Simulation summary

PBE+D3(BJ) run on Janus SnSSe (P3m1), Br substituting for S, 1 in 9 finished: energy of substitution = -0.15 eV
GGA-PBE run on tetragonal MoWSi₄ (P4/nmm), (100) surface, film 6.4 angstroms in thickness finished: work function Φ = 4.79 eV
GGA-PBE run on rhombohedral TiNiSi₄ (R3̄m), neutral Ti-on-Si antisite (10-fold site), 24-atom cell, μi = μi(pure element) finished: energy of formation = -0.19 eV
GGA-PBE run on Al2TeSe, Pb substituting for Al (next to 1 Al and 3 Te) in a sheet, 1 in 18 finished: energy of substitution = 1.64 eV
revPBE run on trigonal CaAl₂PbSi (P3m1), (112̄0) surface, film 4.3 angstroms in thickness (remark: doubtful: it includes the strain energy of another functional's geometry) finished: surface energy = 0.52 J/m^2
GGA-PBE run on ScLuO3 (C2/m) finished: computed band gap = 3.85 eV
PBE+D3(BJ) run on rhombohedral InGaS₂ (R3m), nanosheet, 1 layer thick (remark: doubtful) finished: valence band maximum below the vacuum level = 6.21 eV
r²SCAN run on tetragonal Ti₂CoAl₃ (P4mm) finished: D(E) averaged from about 0.2 eV below to about 0.2 eV above EF = 0.771 states/eV per atom
GGA-PBE run on Co2SiGe (P21) finished: heat of formation = -0.37 eV atom⁻¹
GGA-PBE run on InGaAl2N4 (Pm) finished: static dielectric constant = 10.5
HSE06@PBE run on tetragonal Rb₂ClI (P4/mmm), (110) surface, film 8.8 angstroms in thickness finished: computed band gap = 4.45 eV
GGA-PBEsol run on trigonal GaAl₂P₃ (P3m1), (112̄0) surface, film 5.8 angstroms in thickness finished: average nearest-neighbour interatomic distance = 2.339 angstrom, height difference between the highest and lowest nuclei in the film = 4.263 angstrom, shortest nearest-neighbor distance = 2.317 angstrom